DFT-r2SCAN predicts that tetragonal Hf4CoRh3 (space group I4/mmm, No. 139) has a Hf-5d N(EF) per eV per Hf atom of 0.64, a Co-3d N(EF) per eV per Co atom of 0.25 and a Rh-4d N(EF) per eV per Rh atom of 0.65.
r²SCAN+rVV10 gives monoclinic KPtCl6 (space group C2/c, No. 15) a density of states at the Fermi energy including spin-orbit interaction of 0.65 per eV per atom and an atomisation energy per atom including spin-orbit effects of 2.80 eV/atom.
DFT-r2SCAN predicts that orthorhombic CaRh2Al10 (space group Cmcm, No. 63) has a volume of 16 A^3/atom.
DFT-r2SCAN predicts that TiZn16 (space group Cmcm) has an elastic stiffness constant C44 of 37.1 GPa, an elastic stiffness constant C55 of 50.6 GPa and an elastic stiffness constant C66 of 39.6 GPa.
DFT-r2SCAN gives orthorhombic V12MnGe3 (space group Pmmm, No. 47) an elastic stiffness constant C44 of 78.2 GPa, an elastic stiffness constant C55 of 87.0 GPa and an elastic stiffness constant C66 of 83.2 GPa.
DFT-HSE06 predicts that cubic Cs2TlRuCl6 (space group Fm-3m, No. 225) has a computed minimum direct band gap of 2.22 eV.
DFT-r2SCAN gives cubic MgTaCoRu (space group F-43m, No. 216) a net magnetic moment μ of 0.0 μ_B/atom.
DFT-r2SCAN gives tetragonal MgRh4Zn8 (space group I4/mmm, No. 139) a plasma frequency of 6.22 eV, an rms electron group velocity at EF of 8.88 ×10⁵ m/s, a bulk resistivity × electron mean free path of 11.6 ×10⁻¹⁶ Ω m², a lowest Drude plasma frequency of 4.83 eV, a highest plasma frequency ωp in any direction of 6.81 eV and an electrical resistivity times electron mean free path (ρ·λ) for transport along the best axis of 9.85 ×10⁻¹⁶ Ω m².
DFT-r2SCAN gives orthorhombic Ba2GaGe (space group Amm2, No. 38) a plasma frequency of 1.88 eV, an rms electron group velocity at EF of 3.46 ×10⁵ m/s, a bulk resistivity × electron mean free path of 52.3 ×10⁻¹⁶ Ω m², a lowest Drude plasma frequency of 0.82 eV, a highest plasma frequency ωp in any direction of 2.25 eV and an electrical resistivity times electron mean free path (ρ·λ) for transport along the best axis of 38.0 ×10⁻¹⁶ Ω m².
r²SCAN+rVV10 predicts that tetragonal CsRb2CuO2 (space group I4/mmm, No. 139) has an effective mass of holes in the a–b plane of 8.1 m₀ and a mh* (∥ c) of 3.0 m₀.
r²SCAN+rVV10 predicts that tetragonal Ba2CaPd3Sb4 (space group P-4m2, No. 115) has a n(Ba 5p) per atom summed over filled states of 6.0, an occupied Ba 5p band centre relative to EF of -13.48 eV, a n(Pd 4d) per atom summed over filled states of 9.4, an occupied Pd 4d band centre relative to EF of -2.91 eV, a n(Sb 5s) per atom summed over filled states of 1.7 and an occupied Sb 5s band centre relative to EF of -9.20 eV.
DFT-r2SCAN gives Ag2In8Ga3 (space group Cmmm) an average net Bader charge per Ag atom of -0.50 e, an average net Bader charge per In atom of 0.20 e and an average net Bader charge per Ga atom of -0.21 e.